Simulation summary

r2SCAN predicts that a (001)-oriented surface of monoclinic AlTaO4 (aluminum orthotantalate) in C2/m has a surface energy of 0.94 J/m2.

r2SCAN+rVV10, against HSE06's band edges gives K on Cd's site in CdAlAsSe in R3m a defect's acceptor level, above the valence-band top of 1.08 eV and a defect's deepest level, from the nearer band edge of 0.93 eV.